## Mg4Ti3N6 in R-3m
r²SCAN results
magnetic moment: 0.00 μB per atom

## Ra2N in P-3m1
r2SCAN+D4 results
magnetic moment: 0.00 μB per atom